First-principles data

- bare cubic TaN(100), distorted, surface Ta atom (bonded to 5 N, and to C of the adsorbate; 0.6 Å below the adsorbate-free surface's top heavy atom; one of 2 alike) beside reacted CF2 (split into C (on N and Ta) and 2 × F (on Ta)), coverage 0.65 per nm²: r2SCAN ΔSCF on r2SCAN+rVV10 geometries (remark: its lab check passed, but had no case like this; the thin slab distorts; the surface is metastable, as it has a lower form; the slab is probably too thin, so it may be 0.4 eV off; other products may be lower) ΔBE(Ta 4f7/2) vs. the substrate peak 0.03 eV, initial-state term of ΔEB(Ta 4f7/2) relative to the substrate line -0.14 eV, Ta 4f7/2 XPS shift due to final-state effects, measured from the substrate's own peak 0.17 eV
- amorphous Ta2O5 with 4.7 OH per nm², surface Ta atom (bonded to 6 O; 3.8 Å below the adsorbate-free surface's top heavy atom) beside intact adsorbed MoO2Cl2, coverage 0.79 per nm²: HSE06 ΔSCF on r2SCAN+rVV10 geometries (remark: its lab check passed, but had no case like this; one small patch, and a learned potential made the glass; the surface is metastable, as it has a lower form; less sure for a transition metal in a compound) ΔBE(Ta 4f7/2) vs. the substrate peak -0.13 eV